Simulation summary

* BaSb2B2O7 (R32): DFT-r2SCAN ε$_{∞}$ (r2SCAN) 4.02
* trigonal MgAl$_{2}$Si$_{4}$C$_{6}$ (P-3m1, trigonal): DFT-r2SCAN ε$_{∞}$ (r2SCAN) 6.92